Simulation summary

With rev-vdW-DF2, we obtain for MoBr$_{3}$ adsorbed on Mo(110) already carrying 8.0 O adatoms per square nanometre (cell cross-section 1.12 nm^2) (remark: the layer rearranges into a higher form than its reference, and a lower one may exist) a shortest molybdenum-molybdenum bond from adsorbate to surface of 2.51 Å, a nearest surface Mo distance from adsorbate Br of 2.72 Å and a longest Mo-Br bond length in the adsorbate of 2.62 Å.